Formula	Functional	Result
LaCu2 on GaP(001)	DFT-r2SCAN	interfacial energy -1.22 J/m2
Ti-terminated orthorhombic perovskite-structured CaTiO3(010)–In(101) interface	r²SCAN+rVV10 with HSE06 band edges	φ_Bn 0.31 eV